Calculated properties

| Formula | Case | Method | Remark | Mean ICOHP of the intact back bonds to Ge before the modification (surface Ge bonded to 4 O of the added atoms) [eV] | Mean ICOHP of the intact back bonds to Ge after the modification (surface Ge bonded to 4 O of the added atoms) [eV] |
|---|---|---|---|---|---|
| Ge(111) whose top Ge atoms each carry one Cl, after 14.4 O per nm² have adsorbed | 1.25 nm² cell | r²SCAN+rVV10 | a rebuilt layer, which a real surface needn't reach; from a provisional projection | -5.24 | -5.51 |